First-principles data

r²SCAN run on scandium lead hafnium oxide (Sc2PbHfO6) [R3, #146], using the Sc2PbTiO6 cell parameters finished: calculated minimum direct band gap = 3.689 eV
DFT-LDA run on magnesium boron nitride [P4/mmm, #123], under 5 GPa finished: c33 = 315.4 GPa, c44 = 11.74 GPa, ν (Hill average) = 0.352
GGA-PBEsol run on CsSrInI6 [P312] finished: one-third of the trace of the high-frequency dielectric tensor = 3.463, n_∞ (orientational average) = 1.861
DD-RSH-CAM run on SrO2 [C2/c] finished: calculated bandgap = 7.6 eV
GGA-PBEsol run on La-Ag-Cu-Zn compound LaAgCuZn3 [P-6m2, #187] finished: lowest q = 0 optical phonon frequency ν_opt (minus sign if imaginary) = 86.45 cm^-1, 300 K lattice-scattering resistivity in the basal plane = 21.66 uOhm cm, phonon-limited electrical resistivity ρ_c at room temperature = 17.44 uOhm cm, λ = 0.432, electronic MFP λ_e (T = 300 K) = 6.917 nm
optPBE-vdW run on Ti5In3 [Cmmm] finished: average volume per atom = 19 A^3/atom
GGA-PBEsol run on Zn-Sc-Au compound ZnSc2Au [Fm-3m, #225] finished: average DOS within approximately ±0.2 eV of the Fermi level = 0.736 states/eV per atom, average Fermi velocity = 3.911 10⁵ m/s, direction-averaged Drude plasma frequency = 4.668 eV, product of resistivity and electron mean free path, averaged over directions = 10.86 10⁻¹⁶ Ω m²
HSE06+BSE run on cesium magnesium chloride [Pm-3m, #221], using the CsCdCl3 cell parameters finished: ground-state direct-exciton binding energy = 0.799 eV, first bright exciton energy E_X = 4.311 eV, refractive index n at 589 nm with electron-hole interaction = 1.819
HSE run on Mo-Pt-Al compound MoPt3Al2 [P4/mmm, #123] (remark: without LO-TO splitting) finished: maximum zone-center phonon frequency (no LO-TO splitting) = 361 cm^-1
r2SCAN+rVV10+SOC run on Pt-Zn-Au compound PtZnAu2 [I4/mmm, #139] finished: calculated bandgap = 0.0 eV
N12 run on ScNi4Zn [F-43m] finished: calculated bandgap = 0.0 eV
HSE run on ZnAgAsO4 [Cmcm, #63] (remark: without LO-TO splitting) finished: maximum zone-center phonon frequency (no LO-TO splitting) = 883 cm^-1